compound; system; method; remark; I 3d5/2 core ionization energy (relative to the vacuum level of the surface with no adsorbate, calibrated using one experimental peak) [eV]
fluorinated monoclinic HfO2(-111), with 18.3 F per nm²; "I atom (bonded to Hf; one of 3 alike) of intact adsorbed HfI4, coverage 0.76 per nm²"; r2SCAN ΔSCF on r2SCAN+rVV10 geometries; "its lab check passed, but had no case like this; the surface is metastable, as it has a lower form; at best metastable, as a reacted form is lower; a bond of the surface opens"; 625.14
Si0.5Ge0.5(100), with OH on each dimer's Si and H on its Ge, on alternate sides of the row; "I atom (in H2ISi; bonded to Si; accepting an H bond from O) of reacted SiH2I2 (split into H2ISi (on Ge) and I (on Si)), coverage 0.82 per nm²"; PBEsol ΔSCF on r2SCAN+rVV10 geometries; "its lab check passed, but had no case like this; one random arrangement of the alloy; other products may be lower"; 624.71
fluorinated ZnO(10-10) surface of wurtzite, 11.9 F per nm²; "I atom (in H2ISi; bonded to Si) of reacted SiH2I2 (split into FH2ISi (with F from the slab, with no bond to the surface) and I (on Zn)), surface concentration Γ = 0.75 nm⁻²"; PBEsol ΔSCF on r2SCAN+rVV10 geometries; "its lab check passed, but had no case like this; the surface is metastable, as it has a lower form; other products may be lower"; 626.27
α-cristobalite SiO2(101) slab with single (Q3) silanols at a coverage of 4.9 nm⁻²; "I atom (bonded to Ga; accepting an H bond from O; one of 3 alike) of intact adsorbed GaI3, surface concentration Γ = 0.61 nm⁻²"; PBEsol ΔSCF on r2SCAN+rVV10 geometries; its lab check passed, but had no case like this; 625.60